r2SCAN meta-GGA run on CdTe (space group F-43m, no. 216), slip by 1/2[1-10] on (111), in the shuffle set, with 10×10²⁰ free electrons per cm³ (remark: not checked against measurements) finished: unstable stacking-fault energy, relaxed only along the normal = 349 mJ/m², fractional slip displacement at the energy maximum, relaxed only along the plane normal = 0.5, τ_max (relaxed only along the normal) = 2.53 GPa
r2SCAN meta-GGA run on ZnS (space group F-43m, no. 216), slip by 1/2[1-10] on (111), in the shuffle set, under 3% tensile strain along the plane's normal, counting the work against that constant stress (remark: not checked against measurements) finished: unstable stacking-fault energy, relaxed only along the normal = 960 mJ/m², fractional slip displacement at the energy maximum, relaxed only along the plane normal = 0.5, τ_max (relaxed only along the normal) = 8.37 GPa
r2SCAN meta-GGA run on Si (space group Fd-3m, no. 227), slip by 1/2[1-10] on (111), in the shuffle set, with 10×10²⁰ free electrons per cm³ (remark: not checked against measurements) finished: unstable stacking-fault energy, relaxed only along the normal = 1580 mJ/m², fractional slip displacement at the energy maximum, relaxed only along the plane normal = 0.5, τ_max (relaxed only along the normal) = 13.04 GPa
LDA on r2SCAN geometries run on GaN (space group P63mc, no. 186), slip by 1/3[2-1-10] on (0001), in the shuffle set (remark: not checked against measurements) finished: unstable stacking energy, atoms relaxed laterally as well as along the fault normal = 2382 mJ/m²
PBEsol on r2SCAN geometries run on SiC (space group P63mc), slip by 1/3[1-100] on (0001), 6H polytype, in the glide set, under 2% compressive biaxial strain in the plane (remark: not checked against measurements) finished: unstable stacking-fault energy, relaxed only along the normal = 3253 mJ/m², generalized stacking fault energy (GSFE) at the end of the slip path, relaxed only normal to the fault plane = 3.2 mJ/m²